Computed values

We ran r²SCAN+rVV10 on a full inhibitor layer of phenol (bound by phenol → C6H5O* + H*, opening a bond of the surface) on methylated a-SiO$_{2}$ slab modeling SiOCH, bearing 2.8 Si-CH$_{3}$ groups and 1.4 OH groups per nm² (1.45 nm² cell, 3.4 molecules per nm²) (remark: one patch of a glass that a learned potential made; the slab may have a lower form; this layer may not form) and found that its average oxygen–silicon distance for the bonds that attach the adsorbate to the surface is 1.64 Å, its mean Bader charge of the largest adsorbed fragment of a molecule is -0.83 e and its Δμ per cell vs. the uninhibited surface (positive for positive end outward) is 0.01 e Å.